ordered KTaSe1.5S0.5 (P3m1, trigonal) by MS-B86bl → formation energy from the elements -0.89 eV/atom
C2HgN2Se2 (C2/m) by DFT (LDA) (remark: doubtful: it includes the strain energy of another functional's geometry) → formation energy from the elements 0.46 eV/atom
MnLa3Sb5 (P6_3/mcm, hexagonal) by DFT-r2SCAN (remark: doubtful: it includes the strain energy of another functional's geometry) → formation energy from the elements -0.99 eV/atom
HfRuBr6 (P-31m) by rev-vdW-DF2 → formation energy from the elements -1.21 eV/atom
Hf2Sn3Se10 (C2/m) by MS-PBEl (remark: doubtful: it includes the strain energy of another functional's geometry) → formation energy from the elements -0.67 eV/atom
Al2Co (Fm-3m, cubic) by DFT-HSE06 → formation energy from the elements -0.10 eV/atom
Ir6AgPt (P4/mmm, tetragonal) by BEEF-vdW → formation energy from the elements 0.29 eV/atom
HgCd2SnS4 (I-42m, tetragonal) by DFT-HSE06 → formation energy from the elements -0.42 eV/atom